Computed values

| Crystal | Symmetry | Case | Functional | Result | experiment |
|---|---|---|---|---|---|
| HfO6Sn2Ti | #38 | - | GGA-PBEsol | a-axis lattice constant 7.823 Å; lattice constant b 5.735 Å; lattice parameter c 5.927 Å; density 6.991 g/cm3; mean NN distance 1.969 Å; shortest bond length from O to its first coordination sphere 1.825 Å | - |
| titanium monosilicide | #65 | uniaxial strain ∥ [001]: -3.6% | GGA-PBEsol | a-axis lattice constant 3.656 Å; lattice constant b 4.199 Å; lattice parameter c 3.654 Å; density 4.498 g/cm3; mean NN distance 2.584 Å; shortest bond length from Si to its first coordination sphere 2.584 Å | unstrained TiSi (yeite, FeB type, Pnma): density 4.24 g/cm³ (single crystal, calculated from EBSD cell and empirical formula) |
| Ni7Pd | #10 | -1.5% isotropic strain within the (001) plane | GGA-PBEsol | a-axis lattice constant 4.242 Å; lattice constant b 2.479 Å; lattice parameter c 8.321 Å; density 9.976 g/cm3; mean NN distance 2.435 Å; shortest bond length from Pd to its first coordination sphere 2.457 Å | - |
| BaCuO5RuY | #99 | +0.8% isotropic strain within the (001) plane | GGA-PBEsol | a-axis lattice constant 3.932 Å; lattice parameter c 7.395 Å; density 6.839 g/cm3; mean NN distance 2.104 Å; shortest bond length from Y to its first coordination sphere 2.347 Å; largest Y–ligand distance in the first coordination shell 2.483 Å | - |
| As2HfOs2Ti | #38 | +1% isotropic strain within the (100) plane | DFT-LDA | a-axis lattice constant 7.510 Å; lattice constant b 11.28 Å; lattice parameter c 6.494 Å; density 13.71 g/cm3; mean NN distance 2.530 Å; shortest bond length from As to its first coordination sphere 2.458 Å | - |
| BaSb2 | #11 | uniaxial strain ∥ [001]: -1.2% | GGA-PBEsol | a-axis lattice constant 5.217 Å; lattice constant b 4.401 Å; lattice parameter c 9.041 Å; density 6.223 g/cm3; mean NN distance 3.112 Å; shortest bond length from Sb to its first coordination sphere 2.900 Å | - |
| GeSe2Sn | #99 | - | r2SCAN+rVV10 | a-axis lattice constant 4.967 Å; lattice parameter c 4.219 Å; density 5.572 g/cm3; mean NN distance 2.723 Å | - |
| HfO6Sr2Ti | #123 | -2% isotropic strain within the (001) plane | GGA-PBEsol | a-axis lattice constant 5.527 Å; lattice parameter c 4.061 Å; density 6.660 g/cm3; mean NN distance 2.109 Å; shortest bond length from O to its first coordination sphere 1.900 Å; largest O–ligand distance in the first coordination shell 2.030 Å | - |
| AsBInN | #160 | under 2 GPa | r2SCAN meta-GGA | a-axis lattice constant 3.133 Å; lattice parameter c 41.87 Å; density 6.006 g/cm3; mean NN distance 1.996 Å; first-shell ⟨d⟩ at the In site 2.106 Å | - |
| β′-AgZn | #221 | uniaxial strain ∥ [111]: +2% | r2SCAN meta-GGA | a-axis lattice constant 3.154 Å; density 9.173 g/cm3; mean NN distance 2.717 Å; shortest bond length from Ag to its first coordination sphere 2.717 Å; largest Ag–ligand distance in the first coordination shell 2.775 Å; strain averaged over the two transverse directions -0.434 % | unstrained AgZn (β, CsCl type, Pm-3m): a = 3.15 Å |
| OsSSb | #14 | uniaxial strain ∥ [100]: +4.5% | GGA-PBEsol | a-axis lattice constant 6.491 Å; lattice constant b 6.075 Å; lattice parameter c 6.230 Å; density 10.12 g/cm3; mean NN distance 2.448 Å; shortest bond length from Os to its first coordination sphere 2.353 Å | unstrained OsSSb (arsenopyrite type, P21/c): density 10.35 g/cm³ (298 K, X-ray density) |
| CoMnPb2Y2 | #115 | - | GGA-PBEsol | a-axis lattice constant 4.399 Å; lattice parameter c 6.875 Å; density 8.816 g/cm3; mean NN distance 2.817 Å | - |